DFT results

Crystal; Space group; System; Method; Remark; Largest atomic spin magnetic moment [Bohr magnetons]
Mn3O6Re; P2_1/c, #14; (010) surface, 10.5 Å thick film; r2SCAN+rVV10; "not the ground state; doubtful: the result may have an error that comes from the set-up or the analysis"; 4.170